First-principles data

a-InGaZnO₄ at a low density of 5.24 g/cm³, O atom (bonded to 1 In and 2 Ga; 2.53 Å from the defect) at interstitial H (charge -1; as H on metal; nearest metals In at 1.9 Å, In at 2.1 Å, Ga at 3.1 Å, Ga at 3.1 Å and Zn at 3.4 Å) by LAK on r2SCAN geometries (remark: such values missed their lab check; a learned potential made the glass; usually not the lowest form at this charge) => C_Q(¹⁷O) 5.41 MHz